{"formula": "diamond cubic Si", "sg": "Fd-3m", "case": "Pt–Sn defect pair (PtSi–SnSi), charge +1, spin 1/2, about Cs symmetry, nucleus: Pt with 3 Si at 2.34 to 2.35 Å and 1 Sn at 2.59 Å, part of the defect, 2.35 Å from the atom with the most spin", "xc": "r2SCAN on HSE06 geometries", "remark": "transition-metal guests' couplings missed their lab check; the orbital term is left out, and may be large; in a test radical the isotropic part was over 25% off the all-electron value", "axial component (A∥ − A_iso)/2 of the ¹⁹⁵Pt hyperfine tensor [MHz]": 245}